{"formula": "CaSc2Au4In", "sg": "R-3m, no. 166", "xc": "r²SCAN", "absolute value of eQV_zz/h at the scandium nucleus [MHz]": 13.4, "highest Sc NQR frequency [MHz]": 2.88, "indium electric field gradient (Vzz) [×10²¹ V/m²]": 0.67, "EFG asymmetry (In)": 0.00, "absolute value of eQV_zz/h at the indium nucleus [MHz]": 12.6, "highest In NQR frequency [MHz]": 2.09}
{"formula": "BaPt5Ga2", "sg": "Immm, no. 71", "xc": "r²SCAN", "average Ba Bader charge [e]": 1.33, "average Pt Bader charge [e]": -0.57, "average Ga Bader charge [e]": 0.76}
{"formula": "Nb2V4Zn3N3", "sg": "C2/c, no. 15", "xc": "r²SCAN", "avg. Bader vol. (Nb) [Å^3]": 15.2, "avg. Bader vol. (V) [Å^3]": 9.5, "avg. Bader vol. (Zn) [Å^3]": 15.2, "avg. Bader vol. (N) [Å^3]": 9.5}
{"formula": "Hf4AuInC2", "sg": "P-6m2, no. 187", "xc": "r²SCAN", "DOS(EF) (with SOC) [per eV per atom]": 0.59}
{"formula": "NaMnICl2", "sg": "P2_1/m, no. 11", "xc": "r²SCAN+U+rVV10 shifted to the HSE06 gap", "direct optical absorption onset E_onset at 1 μm⁻¹ [eV]": 4.60, "calculated blueshift of the absorption onset from the bandgap [eV]": 0.20, "direct optical absorption onset E_onset at 10 μm⁻¹ [eV]": 4.92, "optical absorption coefficient for vertical transitions at a wavelength of 589 nm [per μm]": 0.00, "η_max of an ideal 0.5 μm thick solar cell (direct transitions only) [%]": 0.0}
{"formula": "Ca4GeN4", "sg": "P2_1/c, no. 14", "xc": "r²SCAN", "shear modulus μ [GPa]": 53.4, "E-modulus [GPa]": 134, "Poisson's ratio (μ)": 0.25, "density ρ [g/cm³]": 3.47, "B [GPa]": 90.1, "universal anisotropy": 0.47}
{"formula": "TiMnGa2", "sg": "P4/mmm, no. 123", "xc": "r²SCAN", "number of electrons in occupied 4p states per Ga atom": 2.5, "barycentre of the filled part of the Ga 4p band referenced to the Fermi energy [eV]": -3.57}
{"formula": "Mg6IrPt5", "sg": "Cmmm, no. 65", "xc": "r²SCAN", "formation energy from the elements [eV per atom]": -0.81}
{"formula": "La4Ga2O", "sg": "I4/mmm, no. 139", "xc": "r²SCAN", "mean imaginary dielectric constant ε₂ due to interband transitions at wavelengths of 800 to 2500 nm": 30}
{"formula": "Cs2UTe4", "sg": "I4/mmm", "xc": "r²SCAN+rVV10", "U–Te nearest-neighbor distance [angstrom]": 2.88, "Cs–Te nearest-neighbor distance [angstrom]": 3.84}
{"formula": "ordered In0.75Al0.25", "sg": "P4/mmm, no. 123", "xc": "r²SCAN", "aluminum electric field gradient (Vzz) [×10²¹ V/m²]": 0.16, "EFG asymmetry (Al)": 0.00, "absolute value of eQV_zz/h at the aluminum nucleus [MHz]": 0.581, "highest Al NQR frequency [MHz]": 0.174}
{"formula": "K2MgSiO4", "sg": "Pca21", "xc": "r²SCAN", "average volume per atom [Å³/atom]": 14.5}
{"formula": "Ca2IrPdP2", "sg": "Pmc21", "xc": "r²SCAN", "mean imaginary dielectric constant ε₂ due to interband transitions at wavelengths of 800 to 2500 nm": 14}
{"formula": "Ru4Ga3B2", "sg": "P4/mmm, no. 123", "xc": "r²SCAN", "DOS at EF [per eV per atom]": 0.26}
{"formula": "KAs2F7", "sg": "P21/c", "xc": "r²SCAN+rVV10", "As–F nearest-neighbor distance [angstrom]": 1.75, "K–F nearest-neighbor distance [angstrom]": 2.62}
{"formula": "La3PdAg", "sg": "P-1, no. 2", "xc": "r²SCAN", "elastic stiffness C24 [GPa]": -1.8, "elastic stiffness C25 [GPa]": -0.6, "elastic stiffness C26 [GPa]": 7.6, "elastic stiffness C34 [GPa]": -2.9, "elastic stiffness C35 [GPa]": 0.8, "elastic stiffness C36 [GPa]": 1.8}